DFT results

Q: What does DFT-PBEsol give for fluorite-type PtSn₂?
A: The lowest Γ-point phonon frequency excluding acoustic modes (imaginary reported as negative) is 130.2 cm-1, the λ is 0.347 and the electronic MFP λe (T = 300 K) is 13.21 nm.

Q: What does DFT-HSE06 give for NiCo2Ga3 (P4/mmm)?
A: The lowest Γ-point phonon frequency excluding acoustic modes (imaginary reported as negative) is 109.3 cm-1.

Task: estimate the DFT-r2SCAN result for ScRhGa₅ (P4/mmm) (remark: doubtful).
Answer: lowest Γ-point phonon frequency excluding acoustic modes (imaginary reported as negative) 90.80 cm-1

Task: estimate the PET-MAD-S 1.6 (machine-learned potential) result for AuCu2SbS4 (I-42m) (-2% uniaxial strain along [001]).
Answer: lowest Γ-point phonon frequency excluding acoustic modes (imaginary reported as negative) -33.95 cm-1

Task: estimate the DFT-PBEsol result for ZrFeRhGa (F4̄3m) (ε_biax = +0.75% in the (001) plane).
Answer: lowest Γ-point phonon frequency excluding acoustic modes (imaginary reported as negative) 186.7 cm-1

Q: What does PET-OMat-S (machine-learned potential) give for Sc₃RhZn₂ (P4/mmm)?
A: The lowest Γ-point phonon frequency excluding acoustic modes (imaginary reported as negative) is 97.41 cm-1.

Task: estimate the r²SCAN+D3(BJ) result for SiN₂ (Pa3̄) (under uniaxial strain of -2% in the [111] direction).
Answer: lowest Γ-point phonon frequency excluding acoustic modes (imaginary reported as negative) 425.0 cm-1, one-third of the trace of the high-frequency dielectric tensor 5.141, n_avg (long-wavelength limit, mean over directions) 2.267 and ne − no -0.026

Q: What does DFT-HSE06 give for CdZn3O4 (P-4m2) (+1% uniaxial strain along [001], other dimensions held)?
A: The lowest Γ-point phonon frequency excluding acoustic modes (imaginary reported as negative) is 73.19 cm-1.